DFT results

* K2Po(OH)6 in R-3, #148: r2SCAN shifted to the HSE06 gap threshold energy for direct absorption of 1 per micrometer 4.50 eV, computed E_onset − E_g 0.15 eV, threshold energy for direct absorption of 10 per micrometer 4.83 eV, coefficient of direct absorption for 589 nm light 0.00 per μm, η_max of an ideal 0.5 μm thick solar cell (direct transitions only) 0.0 %
* C15H14Cl2FNO3 in P-1, #2: r2SCAN+rVV10 shifted to the HSE06 gap threshold energy for direct absorption of 1 per micrometer 4.33 eV, computed E_onset − E_g 0.05 eV, threshold energy for direct absorption of 10 per micrometer 4.33 eV, coefficient of direct absorption for 589 nm light 0.00 per μm, η_max of an ideal 0.5 μm thick solar cell (direct transitions only) 0.0 %
* C2I2F4 in P21/c: r2SCAN+rVV10 shifted to the HSE06 gap threshold energy for direct absorption of 1 per micrometer 4.08 eV, computed E_onset − E_g 0.05 eV, threshold energy for direct absorption of 10 per micrometer 4.12 eV, coefficient of direct absorption for 589 nm light 0.00 per μm, η_max of an ideal 0.5 μm thick solar cell (direct transitions only) 0.0 %
* RbLaCdCl6 in P-31c, #163: r2SCAN+rVV10 shifted to the HSE06 gap threshold energy for direct absorption of 1 per micrometer 5.80 eV, computed E_onset − E_g 0.07 eV, threshold energy for direct absorption of 10 per micrometer 6.09 eV, coefficient of direct absorption for 589 nm light 0.00 per μm, η_max of an ideal 0.5 μm thick solar cell (direct transitions only) 0.0 %
* Na5Ca2Al(PO4)4 in Cc, #9: r2SCAN shifted to the HSE06 gap threshold energy for direct absorption of 1 per micrometer 7.69 eV, computed E_onset − E_g 1.07 eV, threshold energy for direct absorption of 10 per micrometer 8.46 eV, coefficient of direct absorption for 589 nm light 0.00 per μm, η_max of an ideal 0.5 μm thick solar cell (direct transitions only) 0.0 %
* Tl2GeCl4F2 in C2/m, #12: r2SCAN+rVV10 shifted to the HSE06 gap threshold energy for direct absorption of 1 per micrometer 4.70 eV, computed E_onset − E_g 0.57 eV, threshold energy for direct absorption of 10 per micrometer 4.79 eV, coefficient of direct absorption for 589 nm light 0.00 per μm, η_max of an ideal 0.5 μm thick solar cell (direct transitions only) 0.0 %
* K2Sr2UO6 in C2/m, #12: r2SCAN shifted to the HSE06 gap + SOC threshold energy for direct absorption of 1 per micrometer 4.38 eV, computed E_onset − E_g 0.46 eV, threshold energy for direct absorption of 10 per micrometer 5.35 eV, coefficient of direct absorption for 589 nm light 0.00 per μm, η_max of an ideal 0.5 μm thick solar cell (direct transitions only) 0.0 %
* layered perovskite La2Ag2Ti3O10: r2SCAN shifted to the HSE06 gap threshold energy for direct absorption of 1 per micrometer 4.09 eV, computed E_onset − E_g 0.74 eV, threshold energy for direct absorption of 10 per micrometer 4.55 eV, coefficient of direct absorption for 589 nm light 0.00 per μm, η_max of an ideal 0.5 μm thick solar cell (direct transitions only) 0.0 %
* CsK2LaV2O8 in P2_1/m, #11: r2SCAN shifted to the HSE06 gap threshold energy for direct absorption of 1 per micrometer 5.35 eV, computed E_onset − E_g 0.02 eV, threshold energy for direct absorption of 10 per micrometer 5.46 eV, coefficient of direct absorption for 589 nm light 0.00 per μm, η_max of an ideal 0.5 μm thick solar cell (direct transitions only) 0.0 %
* LaCe(AsO4)2 in I-4m2, #119: r2SCAN+U shifted to the HSE06 gap threshold energy for direct absorption of 1 per micrometer 4.98 eV, computed E_onset − E_g 1.33 eV, threshold energy for direct absorption of 10 per micrometer 7.36 eV, coefficient of direct absorption for 589 nm light 0.00 per μm, η_max of an ideal 0.5 μm thick solar cell (direct transitions only) 0.0 %
* Ac4O2Se3F2 in P-3m1, #164: r2SCAN shifted to the HSE06 gap threshold energy for direct absorption of 1 per micrometer 3.43 eV, computed E_onset − E_g 0.13 eV, threshold energy for direct absorption of 10 per micrometer 4.32 eV, coefficient of direct absorption for 589 nm light 0.00 per μm, η_max of an ideal 0.5 μm thick solar cell (direct transitions only) 1.5 %
* Ra3SeS2 in P-3m1, #164: r2SCAN+rVV10 shifted to the HSE06 gap threshold energy for direct absorption of 1 per micrometer 3.21 eV, computed E_onset − E_g 0.06 eV, threshold energy for direct absorption of 10 per micrometer 3.68 eV, coefficient of direct absorption for 589 nm light 0.00 per μm, η_max of an ideal 0.5 μm thick solar cell (direct transitions only) 2.7 %
* Cs2KYBr6 in P2_1/c, #14: r2SCAN+rVV10 shifted to the HSE06 gap threshold energy for direct absorption of 1 per micrometer 5.86 eV, computed E_onset − E_g 0.11 eV, threshold energy for direct absorption of 10 per micrometer 5.97 eV, coefficient of direct absorption for 589 nm light 0.00 per μm, η_max of an ideal 0.5 μm thick solar cell (direct transitions only) 0.0 %
* K3Be2PaO6 in P-3m1, #164: r2SCAN shifted to the HSE06 gap threshold energy for direct absorption of 1 per micrometer 5.19 eV, computed E_onset − E_g 0.71 eV, threshold energy for direct absorption of 10 per micrometer 5.37 eV, coefficient of direct absorption for 589 nm light 0.00 per μm, η_max of an ideal 0.5 μm thick solar cell (direct transitions only) 0.0 %
* AgW2O2F9 in P2/c, #13: r2SCAN+rVV10 shifted to the HSE06 gap threshold energy for direct absorption of 1 per micrometer 4.87 eV, computed E_onset − E_g 0.06 eV, threshold energy for direct absorption of 10 per micrometer 4.93 eV, coefficient of direct absorption for 589 nm light 0.00 per μm, η_max of an ideal 0.5 μm thick solar cell (direct transitions only) 0.0 %
* Cu2Mg3Cl8 in C2/m, #12: r2SCAN+rVV10 shifted to the HSE06 gap threshold energy for direct absorption of 1 per micrometer 4.86 eV, computed E_onset − E_g 0.20 eV, threshold energy for direct absorption of 10 per micrometer 5.39 eV, coefficient of direct absorption for 589 nm light 0.00 per μm, η_max of an ideal 0.5 μm thick solar cell (direct transitions only) 0.0 %